Calculated properties

At the HSE06 hybrid DFT level, interstitial O near the a-SiO₂/a-InGaZnO₄ interface in structure model 2 (6.3 Å into the amorphous InGaZnO4 from interface 2, bonded to 1 Ga + 1 In + 1 Zn at charge +2, bonded to 1 Ga + 1 In + 1 Zn at charge -2) (remark: one site in one model; the glass itself may hold the carrier; this method missed its lab check) shows a transition level above valence band of amorphous InGaZnO4 (+2/+1) of 0.84 eV, a transition level below conduction band of amorphous InGaZnO4 (+2/+1) of 1.78 eV, a transition level above valence band of amorphous SiO2 (+2/+1) of 1.60 eV and a transition level below conduction band of amorphous SiO2 (+2/+1) of 5.87 eV. At the r2SCAN meta-GGA level, N on O's site with added H near the interface of amorphous Al2O3 on amorphous InGaZnO4 (2.5 Å into the amorphous InGaZnO4 from interface 1) (remark: one site in one model; the glass itself may hold the carrier; the passivant doesn't stay bonded at the defect; includes a wider rearrangement of the stack; an unsure charge correction; the same calculation in HSE06 missed its lab check) shows a transition level above valence band of amorphous InGaZnO4 (+6/0) of 1.06 eV.